Calculated properties

monoclinic ZrO2 (P21/c), Te on O's site, charge +1, spin 1/2, on the O site with 3 Zr at a mean 2.09 Å, about C1 symmetry / r²SCAN on HSE06 geometries (remark: this charge is never the stable one) / net unpaired spin on all oxygen atoms combined: 0.42 electrons / net unpaired spin on all tellurium atoms combined: 0.43 electrons / net unpaired spin on all zirconium atoms combined: 0.15 electrons